First-principles data

Si3N4 (amorphous, surface NH2: 4.3 nm⁻², surface NH: 4.3 nm⁻²), etch step (*N)2SiF2 + HF(g) → (*N)SiF3 + *NH (HF breaking the Si-N back bond; once the site has reacted with 1 HF), at the Si atom initially bonded to two F (1.59, 1.60 Å) and two N (1.72, 1.73 Å), 1.72 Å bond cleaved, 1.16 nm² surface cell; r2SCAN+rVV10 (remark: its edge-sharing tetrahedra may be unusually reactive; one patch of a glass that a learned potential made; one site of one small amorphous model; the surface is metastable, as it has a lower form); length of the new Si-F bond in the product: 1.64 Å; length of the new N-H bond in the product: 1.01 Å